At the RPBE level, Ti diffusion along the (20-21)[1-210] symmetric tilt grain boundary in hcp Ru (remark: the same calculation in r2SCAN missed its lab check) shows an energy of the substitutional Ti above the most stable state of Ti there of 0.00 eV and an energy of the pair of substitutional Ti and a vacancy on Ru sites above the most stable state of Ti there of 1.26 eV.

According to PW6B95-D3(BJ)//ωB97X-D3(BJ), a ligand-exchange intermediate for WHBr<sub>4</sub>(g) + BH<sub>3</sub>(g) → WH<sub>2</sub>Br<sub>3</sub>(g) + BH<sub>2</sub>Br(g) (doublet (S = 1/2), with the breaking bond not yet broken and the forming bond already formed) (remark: not checked against measurements; strong spin-orbit coupling is left out) has an enthalpy at 298 K relative to the separated reactants of -86.5 kJ/mol.

According to HSE06, a complex of La incorporated on the Hf sublattice and the O vacancy in hafnon (HfSiO<sub>4</sub>) (energetically preferred configuration in each charge state) (remark: not checked against measurements) has a relaxation volume (charge -2, Fermi level at the valence band top) of 14.3 Å³ and a relaxation volume (charge -2, Fermi level at the conduction band bottom) of 6.4 Å³.

According to DD-r2SCAN, a complex of S incorporated on the C sublattice and N in an interstitial position in 4H-SiC (at a hexagonal (h) C lattice site, total spin moment 1 μB in the 0 charge state and 0 μB in the -1 charge state, a metastable rather than ground state in the 0 charge state) (remark: one charge is never the lowest (negative U); such values missed their lab check) has a relaxation energy (charge 0, from the geometry of charge -1) of 0.56 eV, a Huang Rhys factor (charge 0, from the geometry of charge -1) of 9.0, an effective phonon energy (charge 0, along the 0/-1 configuration coordinate) of 56 meV, a relaxation energy (charge -1, from the geometry of charge 0) of 0.70 eV, a Huang Rhys factor (charge -1, from the geometry of charge 0) of 10 and an effective phonon energy (charge -1, along the 0/-1 configuration coordinate) of 63 meV.

At the r2SCAN+rVV10 level, N<sub>2</sub>O on rutile-phase SnO<sub>2</sub>(110) bearing 4.7 singly coordinated OH and 4.7 bridging OH per nm² (undissociated, 0.78 molecules/nm²) shows a deformation energy of the surface of 0.02 eV, a deformation energy of the adsorbate of 0.00 eV, an interaction energy of the deformed adsorbate and surface of -0.31 eV, a nonlocal dispersion term of the adsorption energy of -0.15 eV, a zero-point energy change on adsorption of 0.02 eV and a highest harmonic wavenumber of the adsorbate of 2344 cm-1.

At the r2SCAN on HSE06 geometries level, Ga on Zn's site next to Li on Zn's site in InGaZnO4 (P2/m) (Ga and Zn ordered in rows, charge +1, spin 1/2, about C1 symmetry, nucleus: In with 6 O at 2.15 to 2.26 Å, 3.11 Å from the atom with the most spin) shows a quadrupole coupling eQVzz/h of ¹¹⁵In of 197 MHz and a net spin on the atom (in its Voronoi cell) of -0.003 electrons.

At the r2SCAN+rVV10 level, Hf(NMe2)4 adsorbed on GaAs(100)-(2×2), ending in As dimers with one H each (coverage 0.78 per nm², intact) shows a shortest bond from adsorbate Hf to surface As of 3.11 Å, a largest change in Hf-N bond length on adsorption of 0.038 Å and a largest change in C-N bond length on adsorption of -0.010 Å.

At the r²SCAN level, In incorporated on the Ta sublattice in hexagonal TaN (P-6m2) (rich limits from the elemental reference phases or the onset of spontaneous vacancy formation, neglecting secondary compound phases) (remark: not checked against measurements) shows a solution energy (Ta-rich, In from bulk In) of 5.32 eV and a solution energy (N-rich, In from bulk In) of 2.66 eV.